Calculated properties

PBEsol on r2SCAN+rVV10 geometries run on a free-standing (001) film of 6 cation layers cut from polar orthorhombic (Pca21) HfO2, polar axis c, 1×2 cell, with 2 × (OH⁻ added on the positive face and H⁺ added on the negative face), doped with 1 Al for Hf and 1 F for O per 52 Å² cell, dopants in the outermost cation layer at the polarization's positive face (remark: not checked against measurements) finished: solution energy (taking up corundum and HF and giving off monoclinic HfO2 and H2O) = -1.147 eV per Al